First-principles data

Calculations on tetragonal Mg5LaCa2 (No. 139) with DFT (r2SCAN) yield a magnitude of the La quadrupole coupling constant of 4.55 MHz and a highest La NQR frequency of 0.974 MHz.

Calculations on tetragonal Zr2MgSc (No. 123) with DFT (r2SCAN) yield a magnitude of the Mg quadrupole coupling constant of 2.95 MHz, a highest Mg NQR frequency of 0.884 MHz, a principal EFG component V_zz at the Zr site of 1.13 ×10²¹ V/m², an EFG asymmetry (Zr) of 0.00, a magnitude of the Zr quadrupole coupling constant of 4.82 MHz and a highest Zr NQR frequency of 1.45 MHz.

Calculations on orthorhombic Al4CuPdSr2 (No. 38) with DFT (r2SCAN) yield a magnitude of the Cu quadrupole coupling constant of 10.2 MHz and a highest Cu NQR frequency of 5.82 MHz.

With r2SCAN+U+rVV10, we obtain for CuAl2Br8 (C2/m) a magnitude of the Al quadrupole coupling constant of 6.81 MHz and a highest Al NQR frequency of 1.91 MHz.

With DFT (r2SCAN), we obtain for SrO (P63/mmc) a magnitude of the O quadrupole coupling constant of 0.699 MHz and a highest O NQR frequency of 0.210 MHz.

With r2SCAN+rVV10, we obtain for hexagonal Hg3AsSe4I (No. 186) a magnitude of the I quadrupole coupling constant of 88.7 MHz and a highest I NQR frequency of 26.6 MHz.

Calculations on CsKUCl6 (P-31c) with r2SCAN+U yield a magnitude of the K quadrupole coupling constant of 1.18 MHz, a highest K NQR frequency of 0.588 MHz, a principal EFG component V_zz at the Cl site of 4.07 ×10²¹ V/m², an EFG asymmetry (Cl) of 0.23, a magnitude of the Cl quadrupole coupling constant of 8.04 MHz and a highest Cl NQR frequency of 4.06 MHz.

Calculations on Ba10Sr6Ca (P-31m) with DFT (r2SCAN) yield a magnitude of the Ca quadrupole coupling constant of 1.19 MHz and a highest Ca NQR frequency of 0.228 MHz.